First-principles data

RbBiSiS4 in P21/c; r2SCAN+rVV10; VB1–VB2 splitting: 0.00 eV
KBa3TaO6 in R-3c; DFT (r2SCAN); VB1–VB2 splitting: 0.00 eV
Ba11(CN2)2N6 in P42/mnm; DFT (r2SCAN); VB1–VB2 splitting: 0.00 eV
AgP4N7 in Pmn2_1; DFT (r2SCAN); VB1–VB2 splitting: 0.00 eV
Ba(OH)Cl in Pnma; DFT (r2SCAN); VB1–VB2 splitting: 0.00 eV
Ba2Ti4O9F2 in C2/m; DFT (r2SCAN); VB1–VB2 splitting: 0.00 eV
C13H10N2O6S in P-1; r2SCAN+rVV10; VB1–VB2 splitting: 0.12 eV
Tl3BiSb2Te6 in C2/m; r2SCAN+rVV10; VB1–VB2 splitting: 0.78 eV
Ce2(CN2)N2 in P-3m1; DFT (r2SCAN); VB1–VB2 splitting: 0.67 eV
RbAg2SbCl6 in R3; r2SCAN+rVV10; VB1–VB2 splitting: 0.00 eV
Bi2MoO6 in P4_2/mnm; DFT (r2SCAN); VB1–VB2 splitting: 0.20 eV
NaBaHgAs in F-43m; r2SCAN+rVV10; VB1–VB2 splitting: 0.68 eV
scandium sesquichloride (Sc2Cl3) in C2/m; r2SCAN+rVV10; VB1–VB2 splitting: 0.21 eV
C7H12AgN5S3 in P-1; r2SCAN+rVV10; VB1–VB2 splitting: 0.08 eV
BaZr2F10 in C2/c; DFT (r2SCAN); VB1–VB2 splitting: 0.00 eV
ZnAs in Pbca; DFT (r2SCAN); VB1–VB2 splitting: 0.00 eV
ordered NaIn0.5Al0.5S2 in I-4; r2SCAN+rVV10; VB1–VB2 splitting: 0.31 eV
C13H11BrO5 in P-1; r2SCAN+rVV10; VB1–VB2 splitting: 0.01 eV
KNa2O(OH) in I4mm; DFT (r2SCAN); VB1–VB2 splitting: 0.00 eV
Tl4GeS4 in Cc; r2SCAN+rVV10; VB1–VB2 splitting: 0.06 eV
ordered Cs1.5Na0.5WO4 in P-3m1; DFT (r2SCAN); VB1–VB2 splitting: 0.00 eV
SrZrCl6 in R-3; r2SCAN+rVV10; VB1–VB2 splitting: 0.00 eV
KSnBrF2 in P2_1/m; r2SCAN+rVV10; VB1–VB2 splitting: 0.30 eV
TlGeI3 in Pnma; r2SCAN+rVV10; VB1–VB2 splitting: 0.02 eV